First-principles data

Calculations on an O vacancy (charge +1; the missing O was bonded to 3 In and 1 Ga; nearest metals Ga at 1.8 Å, In at 2.3 Å, In at 2.5 Å, In at 2.7 Å and Ga at 3.3 Å) in underdense amorphous InGaZnO4 of density 5.53 g/cm³ with r2SCAN meta-GGA (remark: not checked against measurements; a learned potential made the glass; this form is never the stable one in HSE06) yield an RMS field spread σB of the whole In, Ga and H EPR hyperfine pattern about its center of gravity of 114.6 mT, a standard deviation of the complete electron paramagnetic resonance line shape from hyperfine coupling to all indium, gallium and hydrogen nuclei but the single largest contributor of 13.0 mT and an effective fraction of the ~170-atom cell over which the spin is delocalised (participation ratio) of 0.027.